Computed values

Formula  Space group  Theory  Net moment [μB/atom]
rhombohedral Na(HNO₃)₃(NO₃)  R3  r2SCAN+rVV10  0.00